First-principles data

formula; symmetry; system; functional; remark; result
(010) orthorhombic Al2 Ga1 Ru3 surface; Cmmm; d_slab = 6.3 Å; DFT (LDA); -; mean density of states in a window of roughly ±0.2 eV centred on EF 1.014 states/eV per atom
(110) monoclinic Mo2 V9 surface; C2/m; d_slab = 4.0 Å; hybrid DFT (HSE06); -; mean density of states in a window of roughly ±0.2 eV centred on EF 0.693 states/eV per atom
(110) cubic In1 Sc1 Y1 Zn1 surface; F-43m; d_slab = 5.0 Å; r2SCAN+rVV10; -; mean density of states in a window of roughly ±0.2 eV centred on EF 1.257 states/eV per atom
Ir8 Mo1; -; (100)-oriented slab, approximately 8 Å thick, {110} in cubic notation, with cobalt replacing the outermost iridium; hybrid DFT (HSE06); -; "mean density of states in a window of roughly ±0.2 eV centred on EF 0.434 states/eV per atom; spin polarization near the Fermi level 6.35 %; largest atomic spin magnetic moment 2.440 μ_B"
(100) tetragonal Ca1 Ge1 Pt1 Si2 surface; I4mm; d_slab = 8.5 Å; MGGAC; doubtful; mean density of states in a window of roughly ±0.2 eV centred on EF 0.290 states/eV per atom
Co2GaGe; Fm-3m; -; DFT (r2SCAN); -; "mean density of states in a window of roughly ±0.2 eV centred on EF 0.326 states/eV per atom; Fermi velocity averaged over the Fermi surface 6.218 10⁵ m/s; spin polarization near the Fermi level 22.20 %; largest atomic spin magnetic moment 0.783 μ_B"
(100) tetragonal Cu1 Sn4 surface; P4/nbm; d_slab = 12.6 Å; PBEsol+D3(BJ); doubtful: the cells may differ in a second way, such as a distortion that only some of them made, so their differences needn't come from the stated change; mean density of states in a window of roughly ±0.2 eV centred on EF 0.427 states/eV per atom
monoclinic Mo2 Nb1 S5 Se1; Cm; free-standing 2D crystal, number of layers: 1; r2SCAN+D3(BJ); -; mean density of states in a window of roughly ±0.2 eV centred on EF 0.311 states/eV per atom
SrCuGe; I41md; -; hybrid DFT (HSE06); -; mean density of states in a window of roughly ±0.2 eV centred on EF 0.362 states/eV per atom
SrCaAuAl; Amm2; (010) surface, 8.7 Å film; WC; -; mean density of states in a window of roughly ±0.2 eV centred on EF 0.821 states/eV per atom
(11-20) corundum-type Ti2O3 surface; -; d_slab = 10.1 Å; DFT-PBEsol; -; mean density of states in a window of roughly ±0.2 eV centred on EF 0.415 states/eV per atom
hexagonal Mo1 N2 Ta1; P-6m2; -; r2SCAN+SOC; -; mean density of states in a window of roughly ±0.2 eV centred on EF 0.362 states/eV per atom
(11-20) trigonal Ag1 Al3 Ni2 surface; P3m1; d_slab = 5.6 Å; DFT (r2SCAN); doubtful; mean density of states in a window of roughly ±0.2 eV centred on EF 0.675 states/eV per atom
(100) monoclinic La1 Te3 Zr1 surface; C2/m; d_slab = 12.6 Å; r2SCAN+SOC; -; mean density of states in a window of roughly ±0.2 eV centred on EF 0.648 states/eV per atom
(110) tetragonal Mn1 Ti2 Zr1 surface; P4/mmm; d_slab = 6.4 Å; DFT (LDA); -; mean density of states in a window of roughly ±0.2 eV centred on EF 1.412 states/eV per atom
(100) tetragonal Br1 Cl1 Cu1 O2 Sr2 surface; I4mm; d_slab = 5.9 Å; hybrid DFT (HSE06); -; mean density of states in a window of roughly ±0.2 eV centred on EF 0.058 states/eV per atom
(010) orthorhombic ordered Rb0.5K0.5PtO2 surface; Amm2; d_slab = 9.5 Å; DFT (LDA); -; mean density of states in a window of roughly ±0.2 eV centred on EF 0.540 states/eV per atom
YPt5Al2; I4/mmm; -; BEEF-vdW; -; mean density of states in a window of roughly ±0.2 eV centred on EF 0.222 states/eV per atom
CrB-type LaGa; -; -; r2SCAN+SOC; -; "mean density of states in a window of roughly ±0.2 eV centred on EF 0.762 states/eV per atom; Fermi velocity averaged over the Fermi surface 2.254 10⁵ m/s"
Ta2NbRu2Cu; P4mm; (110) surface, 8.5 Å film; DFT-PBEsol; -; mean density of states in a window of roughly ±0.2 eV centred on EF 0.671 states/eV per atom
(10-10) hexagonal Au1 Cu5 surface; P-62m; d_slab = 3.9 Å; hybrid DFT (HSE06); doubtful; mean density of states in a window of roughly ±0.2 eV centred on EF 0.270 states/eV per atom
orthorhombic N1 Zn1 Zr3; Cmcm; -; BEEF-vdW; -; mean density of states in a window of roughly ±0.2 eV centred on EF 0.693 states/eV per atom
(100) orthorhombic Co1 Mo1 Nb1 Ti1 surface; Imm2; d_slab = 11.1 Å; DFT-PBEsol; -; mean density of states in a window of roughly ±0.2 eV centred on EF 1.218 states/eV per atom
(110) monoclinic Co1 Ge4 Pt2 surface; C2/m; d_slab = 9.5 Å; r2SCAN+rVV10; -; mean density of states in a window of roughly ±0.2 eV centred on EF 0.378 states/eV per atom
(100) orthorhombic Ge1 Si5 V1 W2 surface; Fmm2; d_slab = 4.5 Å; hybrid DFT (HSE06); -; mean density of states in a window of roughly ±0.2 eV centred on EF 0.389 states/eV per atom
(100) tetragonal Ce1 Ru1 Si3 surface; I4mm; d_slab = 10.4 Å; v2-sregTM; -; mean density of states in a window of roughly ±0.2 eV centred on EF 1.095 states/eV per atom
(110) tetragonal Mg1 Sc1 Y2 surface; P4/mmm; d_slab = 12.4 Å; r2SCAN+rVV10; -; mean density of states in a window of roughly ±0.2 eV centred on EF 1.560 states/eV per atom
hexagonal La2 P2 Pt1 Rh1; P-6m2; -; hybrid DFT (HSE06); -; mean density of states in a window of roughly ±0.2 eV centred on EF 0.218 states/eV per atom
(101) tetragonal Cs1 Cu1 F3 surface; P4/mbm; d_slab = 8.4 Å; DFT-PBEsol; -; "mean density of states in a window of roughly ±0.2 eV centred on EF 0.227 states/eV per atom; spin polarization near the Fermi level -53.91 %; largest atomic spin magnetic moment 0.424 μ_B"
Ni6Ge2Si; P-62m; (10-10) surface, 11.1 Å film; hybrid DFT (HSE06); -; mean density of states in a window of roughly ±0.2 eV centred on EF 0.285 states/eV per atom
(100) monoclinic Nb1 Pd1 surface; C2/m; d_slab = 18.1 Å; WC; -; mean density of states in a window of roughly ±0.2 eV centred on EF 0.872 states/eV per atom
(100) tetragonal Ir1 La1 P1 Rh1 Sn1 surface; P4/nmm; d_slab = 4.1 Å; HSE12; -; mean density of states in a window of roughly ±0.2 eV centred on EF 0.415 states/eV per atom